Simulation summary

Q: What does LAK on r2SCAN geometries give for an In atom (neighbours O at 2.13, 2.14, 2.15 and 2.33 Å; nearest metal Ga at 3.05 Å; 3.02 Å from the defect) with the most spin in its sphere at an O vacancy holding two H (charge +1; as one H on metal and a hydroxyl; the missing O was bonded to 1 In, 1 Ga and 1 Zn; nearest metals Ga at 1.7 Å, Zn at 2.0 Å, Zn at 2.9 Å, In at 3.0 Å and In at 3.6 Å) in InGaZnO4 (amorphous, low density, 5.24 g/cm³) (remark: not checked against measurements; a learned potential made the glass; the isotropic part lacks core polarization)?
A: The isotropic ¹¹⁵In hyperfine coupling is 5057 MHz, the principal ¹¹⁵In hyperfine value (smallest in size) is 4984 MHz, the principal ¹¹⁵In hyperfine value (middle in size) is 4993 MHz and the principal ¹¹⁵In hyperfine value (largest in size) is 5193 MHz.